Simulation summary

With r2SCAN, we obtain for B1 calcium monotelluride a crystallographic density Dx of 4.28 g/cc, a decomposition energy ΔEd (compound minus competing phases) of -1004 meV per atom and a cohesive energy of 4.10 eV atom⁻¹. When it is measured, the density is 4.33 g/cm³ (B1) and the cohesive energy is 662 kJ/mol (heats of formation). Calculations on Li2Tl2HgCdS4 (P-4m2) with r2SCAN yield a crystallographic density Dx of 6.16 g/cc, a decomposition energy ΔEd (compound minus competing phases) of 59 meV per atom and a cohesive energy of 2.80 eV atom⁻¹. Calculations on rhombohedral Cu₃K₃P₂ (R3̄m) with r²SCAN+rVV10 yield a crystallographic density Dx of 3.40 g/cc, a decomposition energy ΔEd (compound minus competing phases) of -40 meV per atom and a cohesive energy of 3.18 eV atom⁻¹. With r2SCAN, we obtain for Co4Be3Al (Im-3m) a crystallographic density Dx of 6.46 g/cc, a decomposition energy ΔEd (compound minus competing phases) of 65 meV per atom, a cohesive energy of 4.44 eV atom⁻¹ and an electronic density of states at the Fermi level N(EF) of 0.75 per eV per atom. With r2SCAN, we obtain for Li3Ni7TiO11 (P1) a crystallographic density Dx of 5.65 g/cc, a decomposition energy ΔEd (compound minus competing phases) of 21 meV per atom and a cohesive energy of 5.01 eV atom⁻¹. With r²SCAN+rVV10, we obtain for orthorhombic Ti₂CoNdPbSrO₉ (Ima2) a crystallographic density Dx of 7.08 g/cc and a decomposition energy ΔEd (compound minus competing phases) of 31 meV per atom. Calculations on trigonal V₃TaHf₃C₃Cl₈ (P3m1) with r2SCAN yield a crystallographic density Dx of 5.94 g/cc, a decomposition energy ΔEd (compound minus competing phases) of 53 meV per atom, a cohesive energy of 5.61 eV atom⁻¹ and an electronic density of states at the Fermi level N(EF) of 0.14 per eV per atom. Calculations on Li2O (Pnma) with r2SCAN yield a crystallographic density Dx of 2.19 g/cc, a decomposition energy ΔEd (compound minus competing phases) of 89 meV per atom and a cohesive energy of 3.89 eV atom⁻¹. Experiment gives Li2O (CaF2 type, Fm-3m) a density of 2.013 g/cm³. Experiment gives Li2O (cubic, Fm-3m) a cohesive energy of 4.0355 eV per atom (0 K). Calculations on tetragonal Ru₃Sr₇O₁₃ (P4/mmm) with r2SCAN yield a crystallographic density Dx of 5.75 g/cc, a decomposition energy ΔEd (compound minus competing phases) of 10 meV per atom, a cohesive energy of 5.37 eV atom⁻¹ and an electronic density of states at the Fermi level N(EF) of 0.18 per eV per atom. With PBEsol, we obtain for MnCoB2 (Pmn21) a crystallographic density Dx of 7.21 g/cc and an electronic density of states at the Fermi level N(EF) of 0.47 per eV per atom. Calculations on TlBaMg3V3O12 (Imma) with r2SCAN yield a crystallographic density Dx of 4.70 g/cc, a decomposition energy ΔEd (compound minus competing phases) of 22 meV per atom and a cohesive energy of 5.61 eV atom⁻¹. Calculations on Sc4PtAu3 (Im-3m) with revTPSS yield a crystallographic density Dx of 10.77 g/cc and an electronic density of states at the Fermi level N(EF) of 0.68 per eV per atom. Calculations on orthorhombic Ru₂CaH₆ (Pnma) with r2SCAN yield a crystallographic density Dx of 5.64 g/cc, a decomposition energy ΔEd (compound minus competing phases) of 32 meV per atom and a cohesive energy of 3.51 eV atom⁻¹. With r2SCAN, we obtain for cubic CuCo₆Fe (Fm3̄m) a crystallographic density Dx of 8.88 g/cc, a decomposition energy ΔEd (compound minus competing phases) of 121 meV per atom, a cohesive energy of 4.53 eV atom⁻¹ and an electronic density of states at the Fermi level N(EF) of 0.69 per eV per atom. Calculations on hexagonal ThGeC₆ (P6₃mc) with PBEsol yield a crystallographic density Dx of 3.28 g/cc and a decomposition energy ΔEd (compound minus competing phases) of 1097 meV per atom. Calculations on monoclinic GaRbCs₂OS₂ (P2₁/c) with r2SCAN yield a crystallographic density Dx of 3.94 g/cc, a decomposition energy ΔEd (compound minus competing phases) of 0 meV per atom and a cohesive energy of 3.46 eV atom⁻¹. Calculations on monoclinic CdTe₃ (C2/c) with r²SCAN+rVV10 yield a crystallographic density Dx of 6.36 g/cc and a cohesive energy of 2.40 eV atom⁻¹. Calculations on Sr3Pd2O5 (Immm) with r²SCAN+rVV10 yield a crystallographic density Dx of 6.37 g/cc, a decomposition energy ΔEd (compound minus competing phases) of 31 meV per atom and a cohesive energy of 5.03 eV atom⁻¹. With r2SCAN, we obtain for IrP2 (Fdd2) a crystallographic density Dx of 9.20 g/cc, a decomposition energy ΔEd (compound minus competing phases) of 12 meV per atom and a cohesive energy of 5.45 eV atom⁻¹. Experimentally, IrP2 (P21/c) has a density of 9.32 g/cm³ (300 K). Calculations on rhombohedral Au₅Sb₂ (R3̄m) with rev-vdW-DF2 yield a crystallographic density Dx of 13.38 g/cc, a decomposition energy ΔEd (compound minus competing phases) of 63 meV per atom and an electronic density of states at the Fermi level N(EF) of 0.40 per eV per atom. With r2SCAN, we obtain for Li2HfV6N9 (P63/mcm) a crystallographic density Dx of 6.53 g/cc, a decomposition energy ΔEd (compound minus competing phases) of 47 meV per atom, a cohesive energy of 5.76 eV atom⁻¹ and an electronic density of states at the Fermi level N(EF) of 0.35 per eV per atom. Calculations on CsPdTe (Pnma) with PBEsol yield a crystallographic density Dx of 5.31 g/cc, a decomposition energy ΔEd (compound minus competing phases) of 45 meV per atom and an electronic density of states at the Fermi level N(EF) of 0.27 per eV per atom. Calculations on Nb4CN2 (I4/mmm) with r2SCAN yield a crystallographic density Dx of 8.02 g/cc, a decomposition energy ΔEd (compound minus competing phases) of 78 meV per atom, a cohesive energy of 7.08 eV atom⁻¹ and an electronic density of states at the Fermi level N(EF) of 0.43 per eV per atom. With r²SCAN+rVV10, we obtain for rhombohedral oxonium nitrate ((H₃O)NO₃) (R3̄) a crystallographic density Dx of 1.88 g/cc, a decomposition energy ΔEd (compound minus competing phases) of 13 meV per atom and a cohesive energy of 3.63 eV atom⁻¹. As measured, (H3O)NO3 (solid, Pna21) has a density of 1.764 g/cm³ (194 K). With r2SCAN, we obtain for orthorhombic AlAgK₂Sb₂ (Ibam) a crystallographic density Dx of 4.23 g/cc, a decomposition energy ΔEd (compound minus competing phases) of 0 meV per atom and a cohesive energy of 2.68 eV atom⁻¹. Calculations on monoclinic Ta₃TiS₈ (P2/m) with vdW-DF-cx yield a crystallographic density Dx of 6.27 g/cc, a decomposition energy ΔEd (compound minus competing phases) of 10 meV per atom and an electronic density of states at the Fermi level N(EF) of 0.37 per eV per atom. Calculations on tetragonal NbTiAlO₆ (P4₂nm) with r2SCAN yield a crystallographic density Dx of 4.72 g/cc, a decomposition energy ΔEd (compound minus competing phases) of 36 meV per atom and a cohesive energy of 6.66 eV atom⁻¹. Calculations on Sr3LaAgMn2O9 (P321) with r2SCAN yield a crystallographic density Dx of 6.00 g/cc, a decomposition energy ΔEd (compound minus competing phases) of 31 meV per atom and a cohesive energy of 5.37 eV atom⁻¹. With r²SCAN+rVV10, we obtain for PbSn2GeTe4 (R3m) a crystallographic density Dx of 6.86 g/cc, a decomposition energy ΔEd (compound minus competing phases) of 23 meV per atom and a cohesive energy of 3.27 eV atom⁻¹. With r2SCAN, we obtain for tetragonal SnCdTl₂Te₄ (I4̄2m) a crystallographic density Dx of 7.03 g/cc, a decomposition energy ΔEd (compound minus competing phases) of -8 meV per atom and a cohesive energy of 2.59 eV atom⁻¹. Calculations on triclinic MoCu₂O₄ (P1̄) with r²SCAN+U yield a crystallographic density Dx of 5.47 g/cc and a decomposition energy ΔEd (compound minus competing phases) of 26 meV per atom. With r2SCAN, we obtain for hexagonal vanadium digermanide (VGe₂) (P6₂22) a crystallographic density Dx of 7.52 g/cc, a decomposition energy ΔEd (compound minus competing phases) of 95 meV per atom, a cohesive energy of 4.27 eV atom⁻¹ and an electronic density of states at the Fermi level N(EF) of 0.38 per eV per atom.